Simulation summary

Task: estimate the r²SCAN result for an O atom (bonded to 1 In and 2 Ga; 2.49 Å from the defect) at an O vacancy holding one H (charge -1; as H on metal; the missing O was bonded to 2 In and 1 Ga; nearest metals In at 1.6 Å, Ga at 2.4 Å, In at 2.4 Å, Ga at 2.8 Å and Zn at 3.1 Å) in amorphous InGaZnO_x (In/Ga/Zn molar ratio 2/3/1) (remark: such values missed their lab check; a learned potential made the glass; metals trap two of the electrons, and in HSE06 such forms are almost never as stable as charge +1).
Answer: NQCC C_Q for ¹⁷O 4.89 MHz and asymmetry parameter of the nuclear quadrupole interaction 0.73

Q: What does r²SCAN give for Al3V (space group I4/mmm) (tI8 D0₂₂, stretched along [001] under uniaxial stress) (remark: run without spin, though a magnetic state lies lower at the highest stress)?
A: The interatomic distance of the most elongated V-Al neighbor pair at 12.5% strain in tension is 2.965 angstrom and the interatomic distance of the most elongated V-Al neighbor pair at 15% strain in tension is 3.004 angstrom.